Calculated properties

Ga-II (No. 220), uniaxial strain ε = +1.6% along [111]
functional: PBEsol
density of states within about 0.2 eV of the Fermi level: 0.403 states/eV per atom
energy relative to the unstrained cell: 0.489 meV/atom
uniaxial stress, positive in tension: 0.703 GPa

Co3NiSi8 (No. 47), biaxially strained by +1% in the (001) plane
functional: PBEsol
volume: 12.7 Å³/atom

SrPbNb2O6 (No. 123), ε_biax = +3% in the (001) plane, all other strains zero
functional: PBE
density of states within about 0.2 eV of the Fermi level: 0.351 states/eV per atom
energy relative to the unstrained cell: 28.64 meV/atom
mean in-plane stress, positive in tension: 10.56 GPa

VTa2NbC4 (No. 25), uniaxial strain ε = -1.5% along [100]
functional: PET-OMAD-S (machine-learned potential)
energy relative to the unstrained cell: 2.814 meV/atom
uniaxial stress, positive in tension: -5.816 GPa